Computed values

Within HSE, the As-Mg pair (As<sub>N</sub>–Mg<sub>Ga</sub>) in wurtzite gallium(III) nitride (space group P6<sub>3</sub>mc) (energetically preferred configuration in each charge state) (remark: the pair may not be bound; not checked against measurements) is found to have an ε(0/-1) − E<sub>VBM</sub> at ΔV/V = -1.5% (hydrostatic) of 1.337 eV, an ε(0/-1) − E<sub>VBM</sub> at ΔV/V = +1.5% (hydrostatic) of 1.309 eV, a Fermi level above E<sub>V</sub> at which the stable charge state changes between 0 and -1, with -2% biaxial strain in the (001) plane of 1.098 eV, a Fermi level above E<sub>V</sub> at which the stable charge state changes between 0 and -1, with +2% biaxial strain in the (001) plane of 1.363 eV, a CTL (0/-1) referenced to the valence band edge at -1% strain, uniaxial loading along [100] of 1.251 eV and a CTL (0/-1) referenced to the valence band edge at +1% strain, uniaxial loading along [100] of 1.319 eV.